With B3LYP-D4/C-PCM, we obtain for the first intermediate of Ta–O bond scission in TaO(OH)2-OTaO(OH)2 (Ta2O5 cluster model) by H3PO4 in water (6 further explicit waters, etchant at 1 mol/L, a path on which the metal first binds the new group; at this point: with the bond whole and a new group other than water on the metal) a Ta(central)–O(leaving) bond length of 1.996 angstrom. With B3LYP-D4/C-PCM, we obtain for the third transition state in the aqueous cleavage of the Ta-O bond of TaO(OH)2-OTaO(OH)2 (a cluster model of Ta2O5) by HF2⁻ (1 further explicit water, etchant at 1 mol/L, a path on which the metal first binds the new group; at this point: Ta-O breaks) a Ta(central)–O(leaving) bond length of 3.153 angstrom and a magnitude of the unstable-mode frequency of 61 1/cm.